Calculations on Sr₂Mg₆IrPt [Fm3̄m, no. 225] with DFT-r2SCAN yield an absorptive part of the interband relative permittivity at 3 eV of 10 and an absorptive part of the interband relative permittivity at 5 eV of 3.4.

With DFT-r2SCAN, we obtain for Mn2NiIr [I-4m2] an absorptive part of the interband relative permittivity at 0.5 eV of 74, an absorptive part of the interband relative permittivity at 0.75 eV of 50, an absorptive part of the interband relative permittivity at 1 eV of 46, an absorptive part of the interband relative permittivity at 1.25 eV of 45, an absorptive part of the interband relative permittivity at 1.5 eV of 43 and an absorptive part of the interband relative permittivity at 2 eV of 35.

Calculations on Ir2ZnSn2 [Immm] with DFT-r2SCAN yield an absorptive part of the interband relative permittivity at 0.5 eV of 45, an absorptive part of the interband relative permittivity at 0.75 eV of 41, an absorptive part of the interband relative permittivity at 1 eV of 29, an absorptive part of the interband relative permittivity at 1.25 eV of 24, an absorptive part of the interband relative permittivity at 1.5 eV of 15 and an absorptive part of the interband relative permittivity at 2 eV of 9.5.

With DFT-r2SCAN, we obtain for Sr₂Au₄SnSi₃ [P4̄m2, no. 115] an absorptive part of the interband relative permittivity at 0.5 eV of 70, an absorptive part of the interband relative permittivity at 0.75 eV of 26, an absorptive part of the interband relative permittivity at 1 eV of 15, an absorptive part of the interband relative permittivity at 1.25 eV of 15, an absorptive part of the interband relative permittivity at 1.5 eV of 19 and an absorptive part of the interband relative permittivity at 2 eV of 11.

Calculations on ZnTi₃N₂ [P6₃/mmc, no. 194] with DFT-r2SCAN yield an absorptive part of the interband relative permittivity at 0.5 eV of 69, an absorptive part of the interband relative permittivity at 0.75 eV of 46, an absorptive part of the interband relative permittivity at 1 eV of 37, an absorptive part of the interband relative permittivity at 1.25 eV of 43, an absorptive part of the interband relative permittivity at 1.5 eV of 31 and an absorptive part of the interband relative permittivity at 2 eV of 19.

With DFT-r2SCAN, we obtain for ScMgB [R3̄m, no. 166] an absorptive part of the interband relative permittivity at 3 eV of 6.7 and an absorptive part of the interband relative permittivity at 5 eV of 5.5.

With DFT-r2SCAN, we obtain for TiRhIrAl [F4̄3m, no. 216] an absorptive part of the interband relative permittivity at 0.5 eV of 43, an absorptive part of the interband relative permittivity at 0.75 eV of 31, an absorptive part of the interband relative permittivity at 1 eV of 19, an absorptive part of the interband relative permittivity at 1.25 eV of 11, an absorptive part of the interband relative permittivity at 1.5 eV of 13 and an absorptive part of the interband relative permittivity at 2 eV of 21.

Calculations on CaLaBi₆ [P4/mmm, no. 123] with r2SCAN+rVV10 yield an absorptive part of the interband relative permittivity at 0.5 eV of 67, an absorptive part of the interband relative permittivity at 0.75 eV of 50, an absorptive part of the interband relative permittivity at 1 eV of 37, an absorptive part of the interband relative permittivity at 1.25 eV of 39, an absorptive part of the interband relative permittivity at 1.5 eV of 35 and an absorptive part of the interband relative permittivity at 2 eV of 21.

With DFT-r2SCAN, we obtain for V5Cr4Fe [P4/mmm] an absorptive part of the interband relative permittivity at 3 eV of 31 and an absorptive part of the interband relative permittivity at 5 eV of 9.4.

With DFT-r2SCAN, we obtain for SrRh₂B₂ [Fddd, no. 70] an absorptive part of the interband relative permittivity at 0.5 eV of 33, an absorptive part of the interband relative permittivity at 0.75 eV of 26, an absorptive part of the interband relative permittivity at 1 eV of 31, an absorptive part of the interband relative permittivity at 1.25 eV of 19, an absorptive part of the interband relative permittivity at 1.5 eV of 14 and an absorptive part of the interband relative permittivity at 2 eV of 19.

Calculations on Nb₆InBi [Pm3̄, no. 200] with DFT-r2SCAN yield an absorptive part of the interband relative permittivity at 0.5 eV of 86, an absorptive part of the interband relative permittivity at 0.75 eV of 55, an absorptive part of the interband relative permittivity at 1 eV of 33, an absorptive part of the interband relative permittivity at 1.25 eV of 36, an absorptive part of the interband relative permittivity at 1.5 eV of 35 and an absorptive part of the interband relative permittivity at 2 eV of 26.

Calculations on Sr2Pt4ZnSi3 [P-4m2] with DFT-r2SCAN yield an absorptive part of the interband relative permittivity at 0.5 eV of 87, an absorptive part of the interband relative permittivity at 0.75 eV of 56, an absorptive part of the interband relative permittivity at 1 eV of 34, an absorptive part of the interband relative permittivity at 1.25 eV of 20, an absorptive part of the interband relative permittivity at 1.5 eV of 16 and an absorptive part of the interband relative permittivity at 2 eV of 12.